La7Mg3Rh2 (space group #8) / r2SCAN meta-GGA / mean Bader charge (La): 0.72 e / mean Bader charge (Mg): -0.40 e / mean Bader charge (Rh): -1.94 e
TiV3Ru4 (space group #47) / r2SCAN meta-GGA / permittivity at 633 nm (ε1): 14 / permittivity at 633 nm (ε2): 35
GaSiSe (space group R-3m) / HSE06 hybrid DFT / calculated band gap: 1.56 eV
Lu3Tl5 (space group Cmcm) / r2SCAN meta-GGA / states at the Fermi level: 0.47 per eV per atom